Calculated properties

TaMoS4 (space group P-3m1) (-1.6% biaxial strain in the (10-10) plane) was studied in LDA, where its mean density of states in a window of roughly ±0.4 eV centred on E_F equals 0.321 states/eV per atom. Within LDA, Mo3TiSe3Te5 (space group #156) (+3% isotropic strain within the (0001) plane) is found to have a mean density of states in a window of roughly ±0.4 eV centred on E_F of 0.268 states/eV per atom. Within GGA-PBEsol, Al4NiCo2Mn (space group #65) (ordering with Cmmm symmetry, 71% of pairs unlike) is found to have a mean density of states in a window of roughly ±0.4 eV centred on E_F of 0.563 states/eV per atom, a spin polarization ratio near the Fermi energy of -21.17 %, a largest local spin magnetic moment μ_spin of 1.303 μB and an energy relative to the Pmmm ordering of 11.14 meV/atom. W2Zr2SeTe7 (space group Pm) was studied in rev-vdW-DF2, where its mean density of states in a window of roughly ±0.4 eV centred on E_F equals 0.635 states/eV per atom. ScRh6AsP3 (space group P-6) was studied in GGA-PBEsol, where its mean density of states in a window of roughly ±0.4 eV centred on E_F equals 0.479 states/eV per atom. Sc3La4LuSi4 (space group #12) (+1% strain applied along the [001] axis) was studied in r²SCAN, where its mean density of states in a window of roughly ±0.4 eV centred on E_F equals 0.979 states/eV per atom. In5GaBi6 (space group P-4m2) was studied in GGA-PBE (remark: doubtful), where its mean density of states in a window of roughly ±0.4 eV centred on E_F equals 0.271 states/eV per atom. Within LDA, Ge2SbGaTe5 (space group #156) (ordering with P3m1 symmetry, 10% of pairs unlike) is found to have a mean density of states in a window of roughly ±0.4 eV centred on E_F of 0.329 states/eV per atom and a total energy with respect to the P3m1 configuration with 20% unlike-atom pairs of 6.375 meV/atom. Within LDA (VWN), HfVAlC (space group P3m1) (P3m1 order with 50% unlike pairs) is found to have a mean density of states in a window of roughly ±0.4 eV centred on E_F of 0.517 states/eV per atom. Within r²SCAN, Sn6CuAu5 (space group #164) (biaxially strained by +1.6% in the (0001) plane, cell otherwise fixed) is found to have a mean density of states in a window of roughly ±0.4 eV centred on E_F of 0.329 states/eV per atom, an E_strained − E_unstrained of 6.782 meV/atom and an average in-plane stress (σ_xx + σ_yy)/2 (tensile > 0) of 2.874 GPa. Within LAK, RbC8 (space group Fddd) (at 8 GPa) (remark: doubtful) is found to have a mean density of states in a window of roughly ±0.4 eV centred on E_F of 0.159 states/eV per atom. Within optB88-vdW, NbWMo2S8 (space group P-6m2) (remark: doubtful) is found to have a mean density of states in a window of roughly ±0.4 eV centred on E_F of 0.189 states/eV per atom.